Computed values

amorphous Si62Al19Ba10Y9 oxynitride with 47% N | r2SCAN with HSE06's shift (remark: a learned potential made the glass) | computed optical gap E_opt from Tauc extrapolation: 5.004 eV | refractive index at 633 nm: 1.831
amorphous As29Se71 | r2SCAN+rVV10 (remark: a learned potential made the glass; this method failed its lab check; its conductivities tend to be low) | AF thermal conductivity at 600 K: 0.146 W m-1 K-1
amorphous Ta39Si37Hf24 oxide | r2SCAN with HSE06's shift (remark: a learned potential made the glass) | computed optical gap E_opt from Tauc extrapolation: 5.051 eV | refractive index at 633 nm: 1.830
Si0.4N0.4O0.2 glass, Gd_Si, averaged over sites | HSE06 (remark: this method failed its lab check in oxides; a learned potential made the glass) | (0/−1) CTL above the VBM: 0.79 eV | (0/−1) CTL below the CBM: 3.89 eV
Ga0.4O0.6 glass, Ag_i, averaged over sites | HSE06 (remark: this method failed its lab check; a learned potential made the glass; only 1 of 6 sites gave a value) | effective on-site correlation energy U at charge +1: 2.56 eV | effective on-site correlation energy U at charge 0: -1.21 eV
SiO2-SrO glass (29 mol% SrO, balance SiO2) | HSE06 (remark: a learned potential made the glass) | computed band gap (tail states included): 5.531 eV
amorphous Ge16In12Se72 | r2SCAN+rVV10 (remark: a learned potential made the glass; this method failed its lab check; its conductivities tend to be low) | AF thermal conductivity at 600 K: 0.143 W m-1 K-1
Zr0.9Ta0.1O2.05 glass | r2SCAN with HSE06's shift (remark: a learned potential made the glass) | computed optical gap E_opt from Tauc extrapolation: 5.036 eV | refractive index at 633 nm: 2.186
amorphous As45Te32Se23 | r2SCAN (remark: a learned potential made the glass) | static dielectric constant ε0: 17.041
Ga0.91In0.09O1.5 glass | r2SCAN with HSE06's shift (remark: a learned potential made the glass) | refractive index at 633 nm: 1.916
amorphous La2O3, V on La's site | HSE06 (remark: this method failed its lab check; a learned potential made the glass) | standard deviation of the thermodynamic transition level ε(+2/+1) with respect to the VBM, over sites: 0.10 eV | standard deviation of the thermodynamic transition level ε(+1/0) with respect to the VBM, over sites: 0.17 eV | standard deviation of the thermodynamic transition level ε(0/-1) with respect to the VBM, over sites: 0.30 eV
non-crystalline Si16Ta14Zr70 | r2SCAN (remark: a learned potential made the glass; not converged) | Seebeck coefficient at 300 K: 1.0 uV/K
ZrO2-TiO2-Al2O3-HfO2 glass (14.7 mol% TiO2, 6.3 mol% HfO2 and 4.7 mol% Al2O3, balance ZrO2) | r2SCAN+rVV10 (remark: a learned potential made the glass; this method failed its lab check; its conductivities tend to be low) | AF thermal conductivity at 600 K: 1.23 W m-1 K-1
Si0.64N0.36 glass (2.550 g/cm3) | r2SCAN+rVV10 (remark: a learned potential made the glass) | constant-volume specific heat (harmonic approximation, 100 K): 0.222 kJ/(kg K) | constant-volume specific heat (harmonic approximation, 150 K): 0.386 kJ/(kg K) | constant-volume specific heat (harmonic approximation, 200 K): 0.522 kJ/(kg K) | constant-volume specific heat (harmonic approximation, 250 K): 0.630 kJ/(kg K) | constant-volume specific heat (harmonic approximation, 300 K): 0.715 kJ/(kg K) | constant-volume specific heat (harmonic approximation, 400 K): 0.833 kJ/(kg K)
Sb46Se15Te39 glass | r2SCAN+rVV10 (remark: a learned potential made the glass) | mass density: 5.735 g cm⁻³ | elastic modulus: 19.511 GPa | average number of nearest neighbors per atom: 2.696 | average bond length: 2.846 Å | formation energy per atom: -0.030 eV/atom
amorphous Sb40Se34Te26 | r2SCAN+rVV10 (remark: a learned potential made the glass; this method failed its lab check; its conductivities tend to be low) | AF thermal conductivity at 100 K: 0.160 W m-1 K-1 | AF thermal conductivity at 150 K: 0.169 W m-1 K-1 | AF thermal conductivity at 200 K: 0.173 W m-1 K-1 | AF thermal conductivity at 250 K: 0.175 W m-1 K-1 | AF thermal conductivity at 400 K: 0.177 W m-1 K-1 | AF thermal conductivity at 500 K: 0.177 W m-1 K-1
Sb0.5Te0.25Se0.25 glass | r2SCAN+rVV10 (remark: a learned potential made the glass) | dielectric constant (electronic part): 17.2 | static dielectric constant ε0: 59.9
Hf0.53Zr0.47O2 glass | r2SCAN+rVV10 (remark: a learned potential made the glass; this method failed its lab check; its conductivities tend to be low) | AF thermal conductivity at 600 K: 1.05 W m-1 K-1
In2O3-Al2O3-Ga2O3-SnO2 glass (24.6 mol% SnO2, 22.8 mol% Al2O3 and 21.1 mol% Ga2O3, balance In2O3) | r2SCAN+rVV10 (remark: a learned potential made the glass) | constant-volume specific heat (harmonic approximation, 100 K): 0.178 kJ/(kg K) | constant-volume specific heat (harmonic approximation, 150 K): 0.269 kJ/(kg K) | constant-volume specific heat (harmonic approximation, 200 K): 0.343 kJ/(kg K) | constant-volume specific heat (harmonic approximation, 250 K): 0.400 kJ/(kg K) | constant-volume specific heat (harmonic approximation, 300 K): 0.442 kJ/(kg K) | constant-volume specific heat (harmonic approximation, 400 K): 0.498 kJ/(kg K)
amorphous Ga46Sn39Mg15 oxide | r2SCAN+rVV10 (remark: a learned potential made the glass) | mass density: 5.609 g cm⁻³ | elastic modulus: 122.952 GPa | ⟨CN_cation⟩: 5.165 | average bond length: 1.989 Å | formation energy per atom: -2.000 eV/atom
HfO2-SrO-ZrO2 glass (30 mol% SrO and 19 mol% ZrO2, balance HfO2) | r2SCAN+rVV10 (remark: a learned potential made the glass) | constant-volume specific heat (harmonic approximation, 500 K): 0.377 kJ/(kg K) | constant-volume specific heat (harmonic approximation, 600 K): 0.388 kJ/(kg K)
Ge25Se28Si6Te41 glass | r2SCAN with HSE06's shift (remark: a learned potential made the glass; this method failed a lab check: Tauc gap, between like materials) | computed optical gap E_opt from Tauc extrapolation: 0.883 eV
amorphous Ca70Ti20La10 | r2SCAN (remark: a learned potential made the glass; the alloy has partly unmixed; some cells are partly ordered) | constant-volume specific heat (harmonic approximation, 500 K): 0.478 kJ/(kg K) | constant-volume specific heat (harmonic approximation, 600 K): 0.480 kJ/(kg K)
HfO2-Al2O3-ZrO2 glass (25 mol% Al2O3 and 15 mol% ZrO2, balance HfO2) | r2SCAN with HSE06's shift (remark: a learned potential made the glass) | computed optical gap E_opt from Tauc extrapolation: 5.612 eV | refractive index at 633 nm: 1.977
HfO2-ZrO2-Al2O3 glass (43.3 mol% ZrO2 and 11.1 mol% Al2O3, balance HfO2) | r2SCAN+rVV10 (remark: a learned potential made the glass; this method failed its lab check; its conductivities tend to be low) | κ at 300 K in the Allen-Feldman model: 0.914 W m-1 K-1 | thermal diffusivity κ/(ρc) at 300 K: 0.360 mm²/s
Hf0.3333O0.6667 glass, Ga_Hf, average over substitution sites, Fermi energy at Ev, relative to hcp hafnium and alpha-gallium | r2SCAN (remark: the same calculation in HSE06 failed its lab check; a learned potential made the glass) | formation energy in charge state 0: 7.35 eV | formation energy in charge state -1: 7.74 eV | formation energy in charge state -2: 12.06 eV | formation energy in charge state -3: 15.17 eV
amorphous As11Ge5Se84 | r2SCAN with HSE06's shift (remark: a learned potential made the glass; this method failed a lab check: Tauc gap, between like materials) | computed optical gap E_opt from Tauc extrapolation: 1.451 eV
amorphous Si43C36H21 at 2.448 g/cm³ | r2SCAN with HSE06's shift (remark: a learned potential made the glass; this method failed a lab check: refractive index) | refractive index at 633 nm: 2.674
SiO2-BaO-P2O5-GeO2 glass (19.6 mol% BaO, 8.7 mol% P2O5 and 7.6 mol% GeO2, balance SiO2) | r2SCAN+rVV10 (remark: a learned potential made the glass) | mass density: 3.010 g cm⁻³ | elastic modulus: 44.233 GPa | ⟨CN_cation⟩: 4.638 | average bond length: 1.964 Å | formation energy per atom: -2.850 eV/atom
Si0.3333O0.6667 glass, Mg_Si | HSE06 (remark: this method missed its lab check; a learned potential made the glass; HSE06 spreads holes too much in silica) | σ[ε_vert(-1→0) − E_VBM] over sites: 0.11 eV | σ[ε_vert(-1→-2) − E_VBM] over sites: 0.48 eV | σ[ε_vert(-2→-1) − E_VBM] over sites: 0.18 eV
PbO-Bi2O3-BaO glass (23.5 mol% BaO and 17.6 mol% Bi2O3, balance PbO) | r2SCAN+rVV10 (remark: a learned potential made the glass) | constant-volume specific heat (harmonic approximation, 500 K): 0.240 kJ/(kg K) | constant-volume specific heat (harmonic approximation, 600 K): 0.244 kJ/(kg K)
amorphous Si56Mg44 oxynitride with 21% N | r2SCAN+rVV10 (remark: a learned potential made the glass) | dielectric constant (electronic part): 2.83 | static dielectric constant ε0: 8.03